First-principles data

The reaction MoOCl4 → MoOCl3* + Cl* (opening one of the surface's Si-O bonds) on a-SiO2 substrate with 4.1 Si-CH3 sites per square nanometre (cell footprint 1.45 nm², gas pressure set to 10 Pa) was studied in transition-state theory on optB88-vdW//r2SCAN+rVV10 (remark: r2SCAN+rVV10 missed its lab check on sticking probabilities; a higher saddle may lie on the way; may include the release of crowding strain; one patch of a glass that a learned potential made; the slab may have a lower form; with estimated vibrations), where its base-10 logarithm of the unimolecular rate constant from the adsorbed state in s⁻¹ at 250 °C equals -1.3.
The reaction [C4H10O3Si]H* + MoO2Cl2 → [C4H10O3Si]MoO2Cl* + HCl at a full inhibitor layer of butyltrihydroxysilane (bound by Si(nBu)(OH)3 + OH* → SiC4H11O3* + H2O; 3.6 per nm²), less one molecule per cell, on a-Al2O3 (7.2 OH/nm²) (cell footprint 1.11 nm², gas pressure set to 10 Pa) was studied in transition-state theory on optB88-vdW//r2SCAN+rVV10 (remark: not checked against measurements; an unconfirmed saddle; one patch of a glass that a learned potential made; the reference layer relaxed to a lower form; the slab has a lower form; with estimated vibrations), where its base-10 logarithm of the unimolecular rate constant from the adsorbed state in s⁻¹ at 400 °C equals 4.8.
The reaction [C5H7O2]* + RuCp2 → C5H5* + [C5H7O2]Ru(C5H5) (RuCp2 = bis(cyclopentadienyl)ruthenium) at a full inhibitor layer of acetylacetone (enol) (bound by Hacac + NH2* → C5H7O2* + NH3; 3.4 per nm²), less one molecule per cell, on amorphous Si3N4 with surface densities of 4.3 NH2 and 4.3 NH per nm² (cell footprint 1.16 nm², gas pressure set to 10 Pa) was studied in transition-state theory on optB88-vdW//r2SCAN+rVV10 (remark: not checked against measurements; from a constrained structure, not a true saddle; its edge-sharing tetrahedra may be unusually reactive; one patch of a glass that a learned potential made; the slab has a lower form; with estimated vibrations), where its base-10 logarithm of the unimolecular rate constant from the adsorbed state in s⁻¹ at 250 °C equals -41.1.
The reaction [I]* + Hf(NMe2)4 → NMe2* + [I]Hf(NMe2)3 (Hf(NMe2)4 = tetrakis(dimethylamido)hafnium) at a full inhibitor layer of iodoethane (bound by EtI → C2H5* + I*; 1.7 per nm²), less one molecule per cell, on amorphous HfO2 with 6.7 OH per nm² (1.19 nm² cell, gas at 10 Pa) was studied in transition-state theory on ωB97M-V//r2SCAN+rVV10 (remark: not checked against measurements; from a constrained structure, not a true saddle; one patch of a glass that a learned potential made; the constraint may raise the top; with estimated vibrations), where its base-10 logarithm of the unimolecular rate constant from the adsorbed state in s⁻¹ at 250 °C equals -0.2.